Simulation summary

At the r²SCAN level, KBN [No. 174] shows a density of 1.17 g/cm³, a cohesive energy of 4.82 eV/atom and a states at Fermi level of 0.225 per eV per atom.
According to r2SCAN+rVV10, defect chalcopyrite zinc indium selenide has a density of 5.41 g/cm³, an energy above competing phases of -19 meV/atom and a cohesive energy of 3.28 eV/atom. Measurements on ZnIn2Se4 (I-4) find a density of 5.44 g/cm³ (defect chalcopyrite).